{"compound": "Ga8Y3", "space_group": "Immm", "system": "lattice fixed to that of Ca3Ga8", "method": "PBEsol", "average DOS within approximately ±0.4 eV of the Fermi level [states/eV per atom]": 0.325}
{"compound": "Ga6NAs5", "space_group": "P3m1", "method": "GFN1-xTB (tight binding)", "lowest optical phonon frequency at Γ (imaginary shown as negative) [cm^-1]": 30.53}
{"compound": "Zn4Sn2SiGeO12", "space_group": "R3", "method": "r²SCAN", "V/N [Å3/atom]": 10.1}
{"compound": "cubic O3SnTi", "method": "HSE06", "calculated smallest valence-to-conduction band gap at the same k-point [eV]": 2.042}